Calculated properties

InAlPSb (R3m, #160)
functional: DFT-PBE
lattice constant a: 4.265 Å
lattice constant c: 21.35 Å

CuCrS2 (R3m)
functional: DFT-PBEsol
lattice constant a: 3.462 Å
lattice constant c: 18.12 Å
measured: a = 3.492, c = 18.87 Å

In2GaAs3 (P3m1)
functional: DFT-PBE
lattice constant a: 4.276 Å
lattice constant c: 10.50 Å
density: 5.236 g/cm³
mean distance to the nearest neighbour: 2.584 Å
shortest distance between two atoms: 2.490 Å

NiSi, thin (100)-oriented layer, ~8 Å thick
functional: DFT-PBEsol
lattice constant a: 3.375 Å
lattice constant b: 5.507 Å
mean distance to the nearest neighbour: 2.262 Å
height between the outermost atoms: 6.619 Å

NbNiSi (F4̄3m, #216), Fe_{Nb}, 1 out of 8
functional: DFT-PBEsol
lattice constant a: 5.591 Å
mean distance from the doped site to its 4 nearest neighbours: 2.449 Å
change in volume per atom: -1.256 %

Lu2Si4TaNbO16 (P-4m2)
functional: DFT-PBE
lattice constant a: 6.656 Å
lattice constant c: 5.971 Å

B2 ScAl (Pm3̄m, #221), Ni_{Sc}, 1 out of 16
functional: DFT-PBEsol
lattice constant a: 3.323 Å
mean distance from the doped site to its 8 nearest neighbours: 2.629 Å
change in volume per atom: -1.882 %

Ga₂AlAs₃ (P3m1, #156)
functional: DFT-PBEsol
lattice constant a: 4.009 Å
lattice constant c: 9.813 Å

Ge9Si (R3m), Al substituting for Si, 1 in 4
functional: DFT-PBEsol
lattice constant a: 3.998 Å
lattice constant c: 49.05 Å
mean distance from the doped site to its 4 nearest neighbours: 2.451 Å
change in volume per atom: 0.594 %

rock-salt InAs (Fm-3m)
functional: DFT-PBEsol
lattice constant a: 5.642 Å
density: 7.016 g/cm³
mean distance to the nearest neighbour: 2.821 Å
shortest distance between two atoms: 2.821 Å
measured: InAs (phase not stated): density 5.67 g/cm³ (single crystal, 4 K)

ZrGe₂Si₃N₈ (Pm, #6)
functional: DFT-PBEsol
lattice constant a: 7.985 Å
lattice constant b: 3.040 Å
lattice constant c: 8.012 Å

Ti₂CN (R3̄m, #166), Mn_{Ti}, 1 out of 14
functional: DFT-PBE
lattice constant a: 3.021 Å
lattice constant c: 14.85 Å
mean distance from the doped site to its 6 nearest neighbours: 2.118 Å
change in volume per atom: -1.000 %

beta-Sn3N4 (P63/m)
functional: DFT-PBEsol
lattice constant a: 8.830 Å
lattice constant c: 3.434 Å
density: 5.904 g/cm³
mean distance to the nearest neighbour: 2.029 Å
shortest distance between two atoms: 2.024 Å
measured: Sn3N4 (γ, spinel, Fd-3m): density 7.42 g/cm³

HfZr₂TiN₄ (P2/m, #10), C_{N} (next to 2 Hf, 1 Ti and 3 Zr), 1 out of 16
functional: DFT-PBEsol
lattice constant a: 5.457 Å
lattice constant b: 3.162 Å
lattice constant c: 5.488 Å
mean distance from the doped site to its 6 nearest neighbours: 2.225 Å
change in volume per atom: 0.528 %

Ti₆CN₅ (Cmmm, #65)
functional: DFT-PBE
lattice constant a: 4.256 Å
lattice constant b: 12.81 Å
lattice constant c: 4.255 Å

ordered W₀.₅Mo₀.₅N (P3m1, #156), Nb_{W} (site 2 of 2), 1 out of 8
functional: DFT-PBEsol
lattice constant a: 5.684 Å
lattice constant c: 5.679 Å
mean distance from the doped site to its 6 nearest neighbours: 2.189 Å
change in volume per atom: 0.301 %